PBEsol+DMFT predicts that TiNb3W3Al (R3) (+1.5% uniaxial deformation along [11-20]) has a computed E_gap of 0.00 eV.

r²SCAN+rVV10 gives KMgBiI6 (P312) (+1% biaxial strain in the (0001) plane) a mean atomic volume of 42.8 Å^3/atom.